Computed values

According to r²SCAN, a neutral Mn-on-Ti antisite defect (Mn_{Ti}) in Ti₂MnTe₆ [P3̄m1] (36-atom cell, from the pure elements) (remark: doubtful: it includes the strain energy of another functional's geometry) has a formation energy of 1.40 eV.

At the PBEsol+D3(BJ) level, a neutral Sb-on-Al antisite defect (Sb_{Al}) (next to 1 P and 3 Sb) in Al₅P₂Sb₃ [Imm2] (30-atom cell, from the pure elements) (remark: doubtful: it includes the strain energy of another functional's geometry) shows a formation energy of 1.82 eV.

At the r²SCAN level, a neutral Co monovacancy (V_{Co}) (site 2 of 4) in TaNb₂MoCo₁₂ [I4mm] (32-atom cell, from the pure elements) shows a formation energy of 1.84 eV.

According to SOGGA, a neutral Ge monovacancy (V_{Ge}) (6-fold site) in Nb₁₀Ge₇ [P3̄1m] (34-atom cell, Ge-rich) (remark: doubtful: it includes the strain energy of another functional's geometry) has a formation energy of 2.06 eV.

According to HSE, a neutral F monovacancy (v_{F}) in NaSrVF₆ [P312] (27-atom cell, from the pure elements) (remark: doubtful: it includes the strain energy of another functional's geometry) has a formation energy of 5.94 eV.

At the GGA-PBEsol level, a neutral Te monovacancy (V_{Te}) (next to 4 Tl and 2 Zr) in Tl₄ZrTe₄ [C2/m] (27-atom cell, from the pure elements) shows a formation energy of 1.80 eV.

According to GGA-PBEsol, a neutral Mn-on-Pt antisite defect (Mn_{Pt}) (site 1 of 4) in Sc₂MnPt₉ [P4/mmm] (24-atom cell, from the pure elements) has a formation energy of 0.37 eV.

According to r²SCAN, a neutral Sb monovacancy (V_{Sb}) (site 6 of 6) in InAl₅Sb₆ [Pm] (48-atom cell, from the pure elements) has a formation energy of 4.18 eV.

At the HSE level, a neutral Nb-on-Mo antisite defect (Nb_{Mo}) (site 3 of 3) in TaNbMo₆ [P4/mmm] (32-atom cell, from the pure elements) (remark: doubtful: it includes the strain energy of another functional's geometry) shows a formation energy of 0.00 eV.

According to r²SCAN, a neutral K monovacancy (V_{K}) in KMgAuSe₂ [P2/c] (30-atom cell, from the pure elements) has a formation energy of 3.44 eV.

At the r2SCAN+D3(BJ)-ATM level, a neutral O vacancy (next to 1 Si) in SnGeSi2O8 [P-4] (24-atom cell, from the pure elements) shows a formation energy of 3.54 eV.

At the MACE-MPA-0+D3(BJ) (machine-learned potential) level, a neutral O monovacancy (V_{O}) (site 3 of 4) in MgZn₇O₈ [C2] (32-atom cell, from the pure elements) shows a formation energy of 4.78 eV.

At the GGA-PBEsol level, a neutral Ni-on-Ge antisite defect (Ni_{Ge}) in SrNi₂Ge [P6₃/mmc] (32-atom cell, from the pure elements) shows a formation energy of 1.65 eV.

At the HSE level, a neutral H interstitial in Mg3HfNi4 [P4/mmm] (32-atom cell, from the pure elements) (remark: doubtful: it includes the strain energy of another functional's geometry) shows a formation energy of -0.27 eV.

At the MS1 level, a neutral B monovacancy (V_{B}) (site 2 of 2) in Ga₂BP₃ [P3m1] (48-atom cell, from the pure elements) (remark: doubtful: it includes the strain energy of another functional's geometry) shows a formation energy of 2.41 eV.

At the PET-OMat-S (machine-learned potential) level, a neutral Fe-on-Ni antisite defect (Fe_{Ni}) in MnFe₂Ni [I4/mmm] (36-atom cell, from the pure elements) shows a formation energy of 0.19 eV.